{"formula": "Lu3Os7B2 (lutetium osmium boride)", "sg": "R-3m", "xc": "DFT-PBE", "shear modulus [GPa]": 61.5, "Young's modulus [GPa]": 170}
{"formula": "TeO2", "sg": "Pmc21", "experiment": "TeO2 (amorphous): optical gap 3.37 eV", "xc": "DFT-HSE06", "computed band gap [eV]": 4.50}